1. Cr2VMoO8 (P1): r2SCAN+U E_form -2.2 eV/atom